DFT results

HSE12 predicts that a (110) film of Y2NiZn (about 10 Å thick, with Sc for the outermost Y) has a N(E) within ~0.2 eV of EF of 0.516 states/eV per atom.
N12 gives a (0001) film of Fe2Co3 (about 8 Å thick ({111} on the underlying cubic axes), with Pd for the outermost Co) a N(E) within ~0.2 eV of EF of 0.852 states/eV per atom, a spin polarization around the Fermi energy of -79.91 % and a maximum local spin moment of 2.769 μ_B.
MN15-L gives ZrTa4Nb3N8 (P3m1, #156) (remark: doubtful) a N(E) within ~0.4 eV of EF of 0.224 states/eV per atom.
r2SCAN+D3(BJ) gives a neutral Sb vacancy (site 5 of 7) in InGa6Sb7 (P1) (28-atom cell, from the pure elements) (remark: doubtful: a label or description may not fit the structure that was computed) a ΔEf of 3.17 eV.
r2SCAN+D3(BJ) predicts that a sheet of Mo2SeTe3 (Pm, #6) (3 layers) has a N(E) within ~0.2 eV of EF of 0.226 states/eV per atom.
MS-B86bl gives HfNiGa (P-62m, #189) a theoretical band gap Eg of 0.00 eV.
r²SCAN gives WCo3Ni4 (I4/mmm) a lattice parameter along the a axis of 3.484 Å and a lattice constant c of 14.73 Å.
DD-RSH-CAM predicts that a neutral Hf vacancy (site 2 of 2) in HfSnO4 (Pmmm) (24-atom cell) (remark: doubtful) has a theoretical maximum gap around the Fermi energy of 2.530 eV.
r²SCAN predicts that the La2Ni2GeSi(11-20) surface (P-6m2, #187) (8.1 Å film) has a theoretical band gap Eg of 0.00 eV.
MS0 gives a neutral Y vacancy (VY) (9-fold site) in Y2I3 (C2/m, #12) (30-atom cell) a total magnetic moment per cell of 3 μ_B and a maximum local spin moment of 0.558 μ_B.
GAM predicts that a neutral native Sn interstitial (Sn_i) in ScSnO2 (R-3m, #166) (28-atom cell) has a N(E) within ~0.4 eV of EF of 0.128 states/eV per atom.
HSE gives the D024 TiPt3(0001) surface (P63/mmc, #194) (6.7 Å film) (remark: doubtful: it includes the strain energy of another functional's geometry) a surface formation energy of 2.08 J m⁻².